orthorhombic Nb-Ru-Cu-Al compound NbRu4CuAl4 (Amm2), (010) facet, 4.2 Å slab by GGA-PBEsol => surface energy γ 2.35 J/m²
cubic calcium gallium oxide Ca3GaO (Pm-3m), substitutional Ge impurity at the Ga site, 1 of 8 replaced by SevenNet-l3i5 (machine-learned potential) => substitutional energy -0.77 eV
K2CdSnS4 (I-4) by vdW-DF2 => calculated minimum vertical band gap 1.823 eV
Na4AlGa3P4H4 (Cm) by r2SCAN meta-GGA => average distance between each Al atom and its closest neighbour 1.661 Å, average distance between each Ga atom and its closest neighbour 1.638 Å